We ran DFT-HSE06 on the Pt<sub>Ga</sub> defect in corundum-type gallium oxide (remark: a lower state may be missing) and found that its emission width at 300 K (hole capture at charge 0) is 0.79 eV.